First-principles data

wurtzite aluminum nitride, N-site S next to Al-site Ti, charge +1, spin 1/2, about Cs symmetry, nucleus: Al with 4 N at 1.85 to 1.94 Å, 2.72 Å from the atom with the most spin
functional: DD-PBE0 on HSE06 geometries
remark: the sign means little, as η is near 1
²⁷Al CQ: -6.53 MHz

alpha-aluminum oxide (No. 167), Al-site Ca next to O-site F, charge -1, spin 1/2, about C1 symmetry, nucleus: Al with 5 O at 1.83 to 2.03 Å, with the most spin
functional: PBEsol on HSE06 geometries
remark: this charge is never the stable one
²⁷Al CQ: -6.79 MHz
spin-up minus spin-down electron count in the atom's Voronoi cell: 0.285 electrons